Simulation summary

When Sc replacing Zr paired with C replacing O in monoclinic zirconia [P2$_{1}$/c, monoclinic] (charge 0, spin 1/2, on the O site with 3 Zr at a mean 2.09 Å, about C1 symmetry, nucleus: Zr with 6 O at 2.11 to 2.29 Å and 1 C at 2.22 Å, 2.22 Å from the atom with the most spin) is calculated with HSE06 (remark: this charge is never the stable one), the f-electron spin density integrated over the atomic PAW sphere is 0.001 electrons.